Within HSE06, monoclinic RbBe2P3O10 (C2/c, #15) is found to have a computed least direct gap of 7.63 eV and a computed band gap with spin-orbit coupling of 7.60 eV.
monoclinic La4SiTeS2 (P2/m, #10) was studied in r2SCAN+rVV10, where its unscreened plasma energy of free electrons equals 3.34 eV, its least unscreened plasma energy over polarisations equals 2.92 eV, its lowest plasmon equals 11.38 eV, its sunlight absorbed by an opaque piece equals 62 %, its daylight through a 10 nm film equals 57 % and its width of hyperbolic range equals 0.00 eV.
orthorhombic La2O2(O2) (Amm2, #38) was studied in r2SCAN, where its gap slope with pressure equals -5.6 meV/GPa, its computed gap slope with log volume equals 0.56 eV, its computed least direct gap slope with log volume equals -1.51 eV and its hydrostatic bulk modulus equals 102 GPa.
tetragonal Zr6MoPd (I4/mmm, #139) was studied in r2SCAN, where its mean Bader charge (Zr) equals 0.49 e, its mean Bader charge (Mo) equals -1.29 e and its mean Bader charge (Pd) equals -1.63 e.
Within r2SCAN, orthorhombic TaRhGe (Pnma, #62) is found to have a unscreened plasma energy of free electrons of 1.56 eV, a least unscreened plasma energy over polarisations of 1.39 eV, a lowest plasmon of 22.20 eV, a sunlight absorbed by an opaque piece of 44 %, a daylight through a 10 nm film of 18 % and a width of hyperbolic range of 0.00 eV.
Within r2SCAN, MgCo2B6 (Immm) is found to have a formation energy of -0.17 eV per atom.
Na5NbO5 (C2/c) was studied in r2SCAN, where its mean Bader basin volume (Na) equals 8.8 Å³, its mean Bader basin volume (Nb) equals 10.8 Å³ and its mean Bader basin volume (O) equals 19.1 Å³.
rhombohedral Na4Ce3SnS8 (R-3m, #166) was studied in r2SCAN, where its formation energy equals -1.78 eV per atom.
La2PtAl (Amm2) was studied in r2SCAN, where its electrons per atom (filled shells, Al 3p) equals 2.1 and its band centre from the Fermi level (filled shells, Al 3p) equals -1.90 eV.
rhombohedral Pb2VBr6 (R-3, #148) was studied in HSE06, where its computed band gap equals 2.55 eV.
trigonal Y2RuZn6 (P-3m1, #164) was studied in r2SCAN, where its states at the Fermi level equals 0.54 per eV per atom.
Within r2SCAN+rVV10, monoclinic Sb4O5Cl2 (P2_1/c, #14) is found to have a mean Bader charge (Sb) of 1.98 e, a mean Bader charge (O) of -1.30 e and a mean Bader charge (Cl) of -0.73 e.
Within r2SCAN, monoclinic Cu2AuGe4 (C2/m, #12) is found to have a formation energy of 0.14 eV per atom.
trigonal CsKNpCl6 (P-31c, #163) was studied in r2SCAN+U, where its nearest neighbours (Np–Cl) equals 2.62 Å, its nearest neighbours (K–Cl) equals 3.22 Å and its nearest neighbours (Cs–Cl) equals 3.50 Å.
Within r2SCAN with spin–orbit coupling, RbCuH2 (Fddd) is found to have a r2SCAN gap with the coupling of 1.71 eV.
Within r2SCAN, trigonal SrCa3N2I2 (P3m1, #156) is found to have a formation energy of -1.35 eV per atom.
monoclinic K2ThMo3O12 (C2/c, #15) was studied in r2SCAN, where its elastic constant (C44) equals 27.1 GPa, its elastic constant (C55) equals 18.4 GPa, its elastic constant (C66) equals 23.4 GPa, its elastic constant (C15) equals -9.9 GPa, its elastic constant (C25) equals -1.8 GPa and its elastic constant (C35) equals -0.1 GPa.
tetragonal Ba2RhPd4Sb3 (P-4m2, #115) was studied in r2SCAN, where its sizes of spin moments (with spin-orbit coupling, Rh) equals 0.75 μB and its net spin moment (with spin-orbit coupling) equals 1.11 μB per formula unit.
trigonal Tl3BaMn2F9 (P-3m1, #164) was studied in HSE06, where its computed least direct gap equals 3.94 eV and its computed band gap with spin-orbit coupling equals 3.73 eV.
Within r2SCAN+rVV10, C13H17N3O4 (P-1) is found to have a hole mass (at 14° from [101]) of 2.9 m_e and a hole mass (along [10−1]) of 14 m_e.
Within r2SCAN, tetragonal Ca6Al7O16F (I-42d, #122) is found to have an electrons per atom (filled shells, Al 3p) of 0.7, a band centre from the valence band top (filled shells, Al 3p) of -2.73 eV, an electrons per atom (filled shells, O 2p) of 5.3, a band centre from the valence band top (filled shells, O 2p) of -1.69 eV, an electrons per atom (filled shells, F 2p) of 5.8 and a band centre from the valence band top (filled shells, F 2p) of -1.87 eV.
NbCuGe (I4/mmm) was studied in r2SCAN, where its reflectance (450 nm) equals 46 %, its reflectance (550 nm) equals 51 %, its reflectance (633 nm) equals 53 % and its reflectance (650 nm) equals 53 %.
Within r2SCAN, cubic rubidium fluoride (RbF) (Pm-3m, #221) is found to have a bulk over shear modulus of 2.10, a longitudinal sound speed of 3.68 km/s, a transverse sound speed of 1.98 km/s, a mean sound speed of 2.21 km/s, a Debye temperature of 246 K and a minimum lattice thermal conductivity of 0.59 W/(m K). In experiments on RbF (NaCl structure, Fm-3m), the Debye temperature is 216 K (298 K, from Debye-Waller factors, X-ray/neutron diffraction or Mossbauer). In experiments on RbF (rock salt, Fm-3m), the longitudinal speed of sound is 3.416 km/s (295 K, Hill average of single-crystal constants, ultrasonic pulse) and the transverse speed of sound is 1.828 km/s (295 K, Hill average of single-crystal constants, ultrasonic pulse).
Within r2SCAN, TiNi2Si3 (I4/mmm) is found to have a unscreened plasma energy of free electrons of 3.29 eV, a least unscreened plasma energy over polarisations of 2.09 eV, a lowest plasmon of 19.34 eV, a sunlight absorbed by an opaque piece of 45 %, a daylight through a 10 nm film of 20 % and a width of hyperbolic range of 0.00 eV.